Computed values

formula  case  method  remark  result
bare monoclinic HfO2(001)  surface Hf atom (bonded to 5 O, and to Cl of the adsorbate; 0.9 Å below the adsorbate-free surface's top heavy atom; one of 2 alike) beside intact adsorbed SiCl4, coverage 0.95 per nm²  r2SCAN ΔSCF on r2SCAN+rVV10 geometries  its lab check passed, but had no case like this; the surface is metastable, as it has a lower form; at best metastable, as a reacted form is lower; less sure for a transition metal in a compound  core-level Hf 4f7/2 binding-energy shift (relative to the substrate's own line) 0.13 eV; initial-state part of the Hf 4f7/2 shift (relative to the substrate's own line) 0.06 eV; final-state (screening) part of the Hf 4f7/2 shift (relative to the substrate's own line) 0.07 eV
amorphous SiO2 with a surface OH density of 4.1 nm⁻²  surface O atom (bonded to Si, and to Ti of the adsorbate; 0.5 Å below the adsorbate-free surface's top heavy atom; one of 2 alike) beside the adsorbed product of the step O-H* + O-TiBr3* → (O)2TiBr2* + HBr (earlier: TiBr4 binds at O-H and loses Br as HBr), coverage 0.69 per nm²  r2SCAN ΔSCF on r2SCAN+rVV10 geometries  its lab check passed, but had no case like this; one small patch, and a learned potential made the glass; the surface is metastable, as it has a lower form; the product may have lower forms  core-level O 1s binding energy (from the vacuum level of the adsorbate-free surface, calibrated to one measured line) 537.35 eV; core-level O 1s binding-energy shift (relative to the substrate's own line) -0.85 eV; initial-state part of the O 1s shift (relative to the substrate's own line) -0.04 eV; final-state (screening) part of the O 1s shift (relative to the substrate's own line) -0.81 eV